Simulation summary

Ru₄Sb₃AsS₄ (space group P1) by HSE06 => RuAsS–RuSbS mixing energy (P21 endmembers as reference) 10.63 meV/atom